DFT results

When Ti$_4$Au$_6$N$_3$ in #166 is calculated with r2SCAN, the atomic volume is 13.8 Å³ per atom.